DFT results

* InPO3 (R3m), under uniaxial strain of +0.75% in the [11-20] direction: rev-vdW-DF2 energy relative to the unstrained cell 0.158 meV/atom, uniaxial stress, positive in tension 0.870 GPa